Calculated properties

Task: estimate the DFT-PBEsol result for Ca3PI3 (Pm) (on the lattice of Cd3PI3).
Answer: lowest zone-center optical phonon frequency (negative if imaginary) 32.65 cm⁻¹

Q: What does DFT-PBEsol give for InSbO4 (indium antimonate) (I-4) (remark: doubtful: it relaxed to a cell whose proportions differ from the given one's by over 8%)?
A: The lowest zone-center optical phonon frequency (negative if imaginary) is 108.2 cm⁻¹.

Task: estimate the HSEsol+SOC result for BaGeF6 (R-3).
Answer: lowest zone-center optical phonon frequency (negative if imaginary) 86.31 cm⁻¹

Q: What does Hartree-Fock+SOC give for CdHgZn2S4 (P-42m) (+1.8% [110]/[001] shear strain)?
A: The lowest zone-center optical phonon frequency (negative if imaginary) is 50.71 cm⁻¹.

Q: What does DFT-PBEsol give for K2CdBr2Cl2 (C2/m) (-1.5% biaxial strain in the (001) plane)?
A: The lowest zone-center optical phonon frequency (negative if imaginary) is 52.52 cm⁻¹.

Task: estimate the DFT-r2SCAN result for SrGdAu2Ga2 (P-3m1).
Answer: lowest zone-center optical phonon frequency (negative if imaginary) 66.12 cm⁻¹

Task: estimate the DFT-PBEsol result for Ra3Sr3Te2O4 (P-1).
Answer: lowest zone-center optical phonon frequency (negative if imaginary) 31.38 cm⁻¹, relative permittivity εr (electronic contribution, averaged over directions) 4.870 and mean long-wavelength refractive index 2.207

Q: What does DFT-HSE06 give for Cd2Mg3S2Te3 (R3m) (+2% biaxial strain parallel to (0001))?
A: The lowest zone-center optical phonon frequency (negative if imaginary) is 26.00 cm⁻¹.